WAs2Te2 (R3m) / r²SCAN+D4 / G: 24 GPa / E-modulus: 59 GPa
BaHgGeTe4 (Ama2) / DFT (r2SCAN) / G: 11 GPa / E-modulus: 29 GPa
(BF3)(CF4)2(SeF4) (P1) / r²SCAN+D4 / G: 3 GPa / E-modulus: 8 GPa
KBaCeSbO6 (F-43m) / DFT (r2SCAN) / G: 76 GPa / E-modulus: 193 GPa
AuS (gold monosulfide) (C2/m) / r²SCAN+rVV10 / G: 13 GPa / E-modulus: 34 GPa
Dy4MgAl3B16 (Pmm2) / DFT (r2SCAN) / G: 159 GPa / E-modulus: 369 GPa
AlSiS (R-3m) / r²SCAN+D4 / G: 26 GPa / E-modulus: 64 GPa
TaBe3 (R-3m) / DFT (r2SCAN) / G: 152 GPa / E-modulus: 351 GPa
TiW2Re (Pmma) / DFT (r2SCAN) / G: 129 GPa / E-modulus: 334 GPa
FeRu5B12 (P-62m) / DFT-PBEsol / G: 190 GPa / E-modulus: 473 GPa
FeCoPt (I4mm) / DFT (r2SCAN) / G: 79 GPa / E-modulus: 211 GPa
Mg24Bi8N7 (Pm-3m) / DFT (r2SCAN) / G: 46 GPa / E-modulus: 114 GPa
LiMgTi2TaC2O3 (P21/m) / DFT (r2SCAN) / G: 104 GPa / E-modulus: 261 GPa
CuHgO2 (P21/c) / r²SCAN+U / G: 30 GPa / E-modulus: 80 GPa
MoNiB (Pnma) / DFT (r2SCAN) / G: 164 GPa / E-modulus: 418 GPa
In2GaAlSiTe4 (P-3m1) / r²SCAN+rVV10 / G: 17 GPa / E-modulus: 42 GPa
Li2Ca3Pr3Zn4 (P4/mmm) / DFT (r2SCAN) / G: 19 GPa / E-modulus: 47 GPa
ZnCo2O4 (zinc cobaltite) (P4122) / DFT (r2SCAN) / G: 77 GPa / E-modulus: 205 GPa
Sr2TiVO6 (I4/mmm) / r²SCAN+U / G: 104 GPa / E-modulus: 263 GPa
InI3 (indium(III) iodide) (Fddd) / DFT (r2SCAN) / G: 7 GPa / E-modulus: 16 GPa
AlCr(BO3)2 (R-3) / r²SCAN+U / G: 140 GPa / E-modulus: 346 GPa
BaSiI (I-4) / DFT (r2SCAN) / G: 7 GPa / E-modulus: 18 GPa
Li2AgTaTe4 (P-42m) / DFT (r2SCAN) / G: 7 GPa / E-modulus: 19 GPa
Ti4CO3 (Pm-3m) / DFT (r2SCAN) / G: 129 GPa / E-modulus: 327 GPa